Mo₄ZrRuN₆ (space group P3m1), +1% uniaxial strain along [1-100] by PBE+rVV10L -> density of states within about 0.4 eV of the Fermi level 0.551 states/eV per atom
ZrSnS₂Se₂ (space group P2/m) by LDA -> density of states within about 0.2 eV of the Fermi level 0.224 states/eV per atom